Compound, Symmetry, Theory, Result
melilite-type Ba2CuGe2O7, -, "HSE06, on the structure from r2SCAN+U", electronic part of the relative permittivity (εel) 3.10
K2CuTaSe4, "Fddd, No. 70", r2SCAN+rVV10, density ρ 4.66 g/cc; E_compound − E_competing phases -9 meV/atom; atomisation energy per atom 4.23 eV per atom
L21 Ni2MnSi, -, r²SCAN, maximum atomic magnetic moment μ_max 3.58 Bohr magnetons; μ0M 1.10 T; magnitude of the spin polarisation of the Fermi-level density of states 23 %; energy change from FM to the most stable non-FM ordering 72 meV per magnetic atom
K3In4Bi4, "I4/mmm, No. 139", r2SCAN+rVV10, ΔEf -0.3 eV per atom